Calculated properties

Calculations on a Ga atom (neighbours O at 1.83, 1.83 and 1.86 Å; H at 1.67 Å; nearest metal In at 3.02 Å; 1.67 Å from the defect) at an O vacancy holding one H (charge +1; as H on metal; the missing O was bonded to 2 In, 1 Ga and 1 Zn; nearest metals Ga at 1.7 Å, Zn at 2.0 Å, In at 2.6 Å, In at 2.9 Å and Ga at 3.2 Å) in amorphous InGaZnO4 of low density (5.53 g/cm³) with r2SCAN (remark: such values missed their lab check; a learned potential made the glass) yield a ⁷¹Ga quadrupolar coupling constant C_Q of -15.3 MHz and an asymmetry parameter η of the electric field gradient tensor of 0.61.